DFT results

compound & system & method & result \\
\hline
transition state in the aqueous cleavage of the In-O bond of In(OH)F(H2O)-OIn(OH)2(H2O) (a cluster model of In2O3) by acid hydrolysis with H3O⁺ & 3 further explicit waters, etchant at 1 mol/L, hydrolysis; at this point: In-O breaks & ωB97M-V/SMD//B3LYP-D4 & In-O Wiberg bond order (bond to the leaving group) 0.07; intrinsic atomic orbital charge on the central In 1.70 e; intrinsic atomic orbital charge on the leaving O -0.91 e \\
first transition state in the aqueous cleavage of the In-O bond of In(OH)2(H2O)-OZn(OH)(H2O)2 (a cluster model of an oxide of In, Ga, Zn or Sn, such as IGZO or ITO) by HF with H3O⁺ & 3 further explicit waters, etchant at 1 mol/L, its parts already together, a path on which the metal first binds the new group; at this point: In-F forms & ωB97M-V/SMD//B3LYP-D4 & In-O Wiberg bond order (bond to the leaving group) 0.38; intrinsic atomic orbital charge on the central In 1.59 e; intrinsic atomic orbital charge on the leaving O -0.98 e; In-F Wiberg bond order (forming bond) 0.11 \\